With HSE06 ΔSCF on r²SCAN+rVV10 geometries, we obtain for a surface F atom (bonded to Al; 0.1 Å below the adsorbate-free surface's top heavy atom; F-Al 1.66 Å; one of 4 alike) beside intact adsorbed aniline on AlN(0001), with three F for every four top Al atoms (coverage 1.00 per nm²) (remark: its lab check passed, but had no case like this; the slab has an unscreened polarization field; the slab's own field lowers the top's lines by roughly 0.55 eV against the substrate's; a bond of the surface opens) a F 1s core ionization energy (relative to the vacuum level of the surface with no adsorbate, calibrated using one experimental peak) of 690.27 eV.

Calculations on a surface F atom (bonded to Si of the adsorbate; 1.9 Å below the adsorbate-free surface's top heavy atom) beside reacted Si2Cl6 (split into Cl5FSi2 (with F from the slab, on Hf) and Cl (on Hf)) on amorphous HfO2 with a surface fluorine density of 6.7 nm⁻² (surface coverage 0.84 nm⁻²) with HSE06 ΔSCF on r²SCAN+rVV10 geometries (remark: its lab check passed, but had no case like this; one small patch, and a learned potential made the glass; the surface is metastable, as it has a lower form; other products may be lower) yield a F 1s core ionization energy (relative to the vacuum level of the surface with no adsorbate, calibrated using one experimental peak) of 692.92 eV.

With PBEsol ΔSCF on r²SCAN+rVV10 geometries, we obtain for an F atom (bonded to 3 Zn of the surface) of reacted F2 (split into 2 × F (on Zn)) on fluorinated wurtzite ZnO(10-10), with 11.9 F per nm² (coverage 0.75 per nm²) (remark: its lab check passed, but had no case like this; the surface is metastable, as it has a lower form; other products may be lower) a F 1s core ionization energy (relative to the vacuum level of the surface with no adsorbate, calibrated using one experimental peak) of 691.72 eV.

With PBEsol ΔSCF on r²SCAN+rVV10 geometries, we obtain for an F atom (bonded to Mo, and to La of the surface; accepting 2 H bonds from O) of intact adsorbed MoF6 on hydroxylated h-La2O3(0001) with 10.0 OH nm⁻² (surface coverage 0.83 nm⁻²) (remark: its lab check passed, but had no case like this; one of several forms of this termination; the surface is metastable, as it has a lower form; a bond of the surface opens; a little less sure, as it converged slowly) a F 1s core ionization energy (relative to the vacuum level of the surface with no adsorbate, calibrated using one experimental peak) of 688.32 eV.

With r²SCAN ΔSCF on r²SCAN+rVV10 geometries, we obtain for an F atom (bonded to Si of the surface; one of 2 alike) of reacted CHF3 (split into CHF (on N) and 2 × F (on Si)) on β-Si3N4 (0001) surface without adsorbates (surface coverage 0.67 nm⁻²) (remark: its lab check passed, but had no case like this; the surface is metastable, as it has a lower form; other products may be lower) a F 1s core ionization energy (relative to the vacuum level of the surface with no adsorbate, calibrated using one experimental peak) of 691.37 eV.

Calculations on an F atom (bonded to 3 Mg of the surface) of reacted XeF2 (split into Xe (with no bond to the surface) and 2 × F (on Mg)) on bare, unpassivated (100) MgO (surface coverage 0.71 nm⁻²) with PBEsol ΔSCF on r²SCAN+rVV10 geometries (remark: its lab check passed, but had no case like this; other products may be lower) yield a F 1s core ionization energy (relative to the vacuum level of the surface with no adsorbate, calibrated using one experimental peak) of 689.41 eV.